Calculated properties

Calculations on one NH3 molecule in amorphous GeSe2 (at one cell's bottleneck, centred 2.56 Å from the nearest atom of the undisturbed glass, closest contact H to Se 2.45 Å) with transition-state theory on r²SCAN+rVV10 (remark: not checked against measurements; a learned potential made the glass; a lower path may be missing; uncertain by an order of magnitude or more; a real film may be far more permeable) yield a decimal logarithm of the permeability P (mol m⁻¹ s⁻¹ Pa⁻¹) of that simulation cell in the dilute-gas limit at 200 °C of -18.0 and a decimal logarithm of the permeability P (mol m⁻¹ s⁻¹ Pa⁻¹) of that simulation cell in the dilute-gas limit at 400 °C of -17.2.
With r²SCAN on HSE06 geometries, we obtain for the vacancy-Sc pair (VO–ScHf) in monoclinic HfO2 (charge 0, spin 1/2, on the O site with 3 Hf at a mean 2.08 Å, about C1 symmetry, nucleus: O with 2 Hf at 2.02 to 2.04 Å and 1 Sc at 2.12 Å, 3.65 Å from the atom with the most spin) (remark: in a test radical the isotropic part was over 25% off the all-electron value) a Fermi contact hyperfine coupling a_iso of ¹⁷O of -10.4 MHz and a ¹⁷O anisotropic hfi parameter (A∥ − a)/2 of -2.76 MHz.
Calculations on the etch step (*O)3SiF + HCl(g) + NH3(g) → (*O)2SiClF + *OH + NH3(g) (HCl breaking the Si-O back bond, with NH3 as the proton's relay) on α-cristobalite SiO2 cut along the (101) plane and hydroxylated to 4.9 Q³ Si–OH groups per nm² (A_cell = 1.63 nm²) with HSE06-D3(BJ)//r²SCAN+rVV10 (remark: r2SCAN+rVV10 missed its lab check on barriers; a better way to the gas may need less; a higher saddle may lie on the way; a proton is already shared or passed in the adsorbed state; the saddle covers only a later part of the step) yield a maximum energy increase from any state to any later state along the reaction path, counting desorption of 2.68 eV.
With harmonic transition-state theory on RPBE//rev-vdW-DF2, we obtain for the reaction Si2Cl6* → SiCl2SiCl3* + Cl* on Si-terminated Mo3Si(110) precovered with 3.0 PF3 per nm² (1.35 nm² cell) (remark: the layer rearranges into a higher form than its reference, and a lower one may exist; may be too fast, as any rise to the separated fragments isn't counted; the reactant is unbound in this method, so this means little) a decadic logarithm of the forward rate coefficient in s⁻¹ at 200 °C of -6.7, a decadic logarithm of the forward rate coefficient in s⁻¹ at 300 °C of -3.5 and a decadic logarithm of the forward rate coefficient in s⁻¹ at 400 °C of -1.3.
Calculations on the gas-phase reaction LaCp2Et → LaCp2 + Et with a collision-limit estimate on ωB97M(2)//PBE0-D3(BJ) (remark: not checked against measurements) yield an upper bound on log10(k∞/s⁻¹) at 200 °C of -9.1, an upper bound on log10(k∞/s⁻¹) at 300 °C of -4.2 and an upper bound on log10(k∞/s⁻¹) at 400 °C of -0.7.
With r²SCAN ΔSCF on HSE06 geometries, we obtain for an added O atom (bonded to 1 H at 0.96 Å and 1 Si at 1.64 Å with an angle of 122°; 1.2 Å into the amorphous Si3N4 from the interface at the N face (000-1) of GaN) at a Si dangling bond (backed by three N) with added OH (charge 0; 1.4 Å into the amorphous Si3N4 from the interface at the N face (000-1) of GaN) in a stack of Si3N4 on the polar faces of GaN (remark: atoms' shifts narrowly missed their lab check; one small model of the interface) an O 1s BE referenced to the GaN VBM (calibrated to a single experimental peak) of 530.44 eV.
With DD-PBE0 on HSE06 geometries, we obtain for the Ta-Sc pair (TaHf–ScHf) in ordered Hf0.5Zr0.5O2 [#7] (polar orthorhombic phase, Hf and Zr in alternate (001) planes, charge -1, spin 1/2, about C1 symmetry, nucleus: O with 2 Zr at 2.13 to 2.20 Å, 1 Sc at 2.15 Å and 1 Ta at 2.20 Å, 2.2 Å from the atom with the most spin) a Fermi contact hyperfine coupling a_iso of ¹⁷O of 0.51 MHz, a ¹⁷O anisotropic hfi parameter (A∥ − a)/2 of -3.58 MHz, a ¹⁷O quadrupolar coupling constant CQ of 0.94 MHz and a local spin population from Voronoi analysis of 0.036 electrons.
Calculations on a shorted capacitor of polar (Pca21) Hf0.5Zr0.5O2 (111) between Rh(111) electrodes (6 cation planes thick, ordered alloy, fcc Rh strained to fit the film, abrupt single-domain model, polarization counted from cubic fluorite, with 1 O added for each outermost cation at its top interface, polarized toward the top interface) with LDA on r²SCAN+rVV10 geometries (remark: not checked against measurements) yield an out-of-plane internal field E_int in the film (positive if parallel to the polarization) of 4.5 MV/cm.